Compound; Symmetry; System; Functional; Remark; Result
ZrMo2O8; C2/m; Sc substituting for Zr, 1 in 4; r2SCAN; -; "net spin magnetization integrated over the cell 1 Bohr magnetons; largest local spin magnetic moment μ_spin 0.090 Bohr magnetons"
BiSBr; P2_1/m; V_Bi[0] defect, periodic cell with 24 atoms; LDA; -; "net spin magnetization integrated over the cell 0.960 Bohr magnetons; largest local spin magnetic moment μ_spin 0.201 Bohr magnetons"
PbLi2K2O4; C2/m; F_i[0] defect, periodic cell with 27 atoms; SCAN+rVV10; -; "net spin magnetization integrated over the cell 1 Bohr magnetons; largest local spin magnetic moment μ_spin 0.628 Bohr magnetons"
CrAl7; Fm-3m; neutral Al vacancy (next to 10 Al and 2 Cr), 32-atom cell; r2SCAN; doubtful; net spin magnetization integrated over the cell 13.93 Bohr magnetons
Ni2SiO4 spinel; -; As_Si defect, 1 out of 8; r2SCAN+rVV10; -; "net spin magnetization integrated over the cell 31 Bohr magnetons; largest local spin magnetic moment μ_spin 1.682 Bohr magnetons"
Y3Sc3In2N8; R-3m; C substituting for N (site 3 of 4), 1 in 24; r2SCAN; -; "net spin magnetization integrated over the cell 1 Bohr magnetons; largest local spin magnetic moment μ_spin 0.480 Bohr magnetons"
BaH2I2O7; C2/c; As_O defect (site 4 of 4), 1 out of 14; LDA; -; "net spin magnetization integrated over the cell 1 Bohr magnetons; largest local spin magnetic moment μ_spin 0.275 Bohr magnetons"
stannite SnHgCu2Te4; -; Re_Hg defect, 1 out of 4; r2SCAN; doubtful: the moment doesn't fit the electron count, so bands are partly filled on this k-mesh; "net spin magnetization integrated over the cell 0.630 Bohr magnetons; largest local spin magnetic moment μ_spin 0.384 Bohr magnetons"
Sn3TiS8; P-3m1; N_S defect (site 3 of 4), 1 out of 24; rev-vdW-DF2; -; "net spin magnetization integrated over the cell 1 Bohr magnetons; largest local spin magnetic moment μ_spin 0.457 Bohr magnetons"
GaCaLiF6; P312; V_F[0] defect, periodic cell with 27 atoms; vdW-DF-cx; -; "net spin magnetization integrated over the cell 1 Bohr magnetons; largest local spin magnetic moment μ_spin 0.497 Bohr magnetons"
zinc-blende AlP; F-43m; Te substituting for Al, 6.25% Te; PBEsol; doubtful; "net spin magnetization integrated over the cell 0.322 Bohr magnetons; largest local spin magnetic moment μ_spin 0.038 Bohr magnetons"
V2CoK2O7; P-42_1m; F_O defect (next to 2 V), 1 out of 14; PBEsol; -; "net spin magnetization integrated over the cell 5 Bohr magnetons; largest local spin magnetic moment μ_spin 2.198 Bohr magnetons"
Mo2FeKO8; P-3; Fe_Mo[0] defect, periodic cell with 36 atoms; LDA+U; -; "net spin magnetization integrated over the cell 17 Bohr magnetons; largest local spin magnetic moment μ_spin 4.117 Bohr magnetons"
ScInCrF6; C2; neutral F interstitial, 27-atom cell; LDA; -; "net spin magnetization integrated over the cell 11 Bohr magnetons; largest local spin magnetic moment μ_spin 3.956 Bohr magnetons"
NaK4At5; R-3m; V_K[0] defect (site 2 of 2), periodic cell with 30 atoms; r2SCAN; -; "net spin magnetization integrated over the cell 0.911 Bohr magnetons; largest local spin magnetic moment μ_spin 0.096 Bohr magnetons"
FePt2Ni; P4/mmm; Ru substituting for Pt, 1 in 16; PBEsol; doubtful; net spin magnetization integrated over the cell 37.6 Bohr magnetons
Bi2CsBr7; P-1; V_Br[0] defect (site 4 of 7), periodic cell with 40 atoms; r2SCAN+rVV10; -; "net spin magnetization integrated over the cell 1 Bohr magnetons; largest local spin magnetic moment μ_spin 0.298 Bohr magnetons"
CuZn2P2O8; P-1; neutral Zn vacancy, 26-atom cell; r2SCAN; -; "net spin magnetization integrated over the cell 0.000 Bohr magnetons; largest local spin magnetic moment μ_spin 0.000 Bohr magnetons"
Cd2Hg2Se3Te; R3m; Sb substituting for Te, 1 in 4; vdW-DF2; doubtful: the moment doesn't fit the electron count, so bands are partly filled on this k-mesh; "net spin magnetization integrated over the cell 0.632 Bohr magnetons; largest local spin magnetic moment μ_spin 0.120 Bohr magnetons"
Cd3Mg2Se5; I-4m2; Bi_Se defect (site 1 of 3), 1 out of 25; LDA; -; "net spin magnetization integrated over the cell 1 Bohr magnetons; largest local spin magnetic moment μ_spin 0.238 Bohr magnetons"
CaFAt; -; Na_Ca defect in a sheet, 1 out of 8; PBEsol; doubtful; "net spin magnetization integrated over the cell 0.487 Bohr magnetons; largest local spin magnetic moment μ_spin 0.102 Bohr magnetons"
Al5PSb4; I-4; V_Al[0] defect (next to 4 Sb), periodic cell with 40 atoms; HISS; doubtful; net spin magnetization integrated over the cell 3 Bohr magnetons
TaY3O7; P-1; N_O defect (site 1 of 7), 1 out of 28; PBEsol; -; "net spin magnetization integrated over the cell 1 Bohr magnetons; largest local spin magnetic moment μ_spin 0.610 Bohr magnetons"
double perovskite HfLa2MgO6; -; N_O defect (site 1 of 3), 1 out of 24; r2SCAN+rVV10; -; "net spin magnetization integrated over the cell 1 Bohr magnetons; largest local spin magnetic moment μ_spin 0.692 Bohr magnetons"
scheelite NbYO4; -; Te_Nb defect, Te doping level: 25%; HSE06; -; net spin magnetization integrated over the cell 1 Bohr magnetons
PtAgRbF6; P312; Li_i[0] defect, periodic cell with 27 atoms; mBEEF; doubtful; "net spin magnetization integrated over the cell 0.482 Bohr magnetons; largest local spin magnetic moment μ_spin 0.098 Bohr magnetons"
CaRhF6; R-3; Na substituting for Ca, 1 in 4; r2SCAN; -; "net spin magnetization integrated over the cell 5 Bohr magnetons; largest local spin magnetic moment μ_spin 0.790 Bohr magnetons"
Al3GaIn3N7; R3m; In_i[0] defect, periodic cell with 42 atoms; PBEsol; doubtful; "net spin magnetization integrated over the cell 0.223 Bohr magnetons; largest local spin magnetic moment μ_spin 0.017 Bohr magnetons"
Ti3SiO8; Pm; V_O[0] defect (site 4 of 8), periodic cell with 24 atoms; PBEsol+SOC; -; "net spin magnetization integrated over the cell 1.999 Bohr magnetons; largest local spin magnetic moment μ_spin 0.618 Bohr magnetons; magnitude of the largest atomic orbital magnetic moment 0.017 Bohr magnetons"
Al7As2Sb5; P1; Sb_Al[0] defect (site 7 of 7), periodic cell with 42 atoms; BLYP; doubtful; "net spin magnetization integrated over the cell 0.166 Bohr magnetons; largest local spin magnetic moment μ_spin 0.023 Bohr magnetons"
IrCa4O6; R-3c; Mg_Ca defect (6-fold site), 1 out of 16; LAK; -; "net spin magnetization integrated over the cell 4 Bohr magnetons; largest local spin magnetic moment μ_spin 0.648 Bohr magnetons"
HgLi2Br4; I-42m; Hg_Li[0] defect, periodic cell with 35 atoms; r2SCAN; -; "net spin magnetization integrated over the cell 1 Bohr magnetons; largest local spin magnetic moment μ_spin 0.361 Bohr magnetons"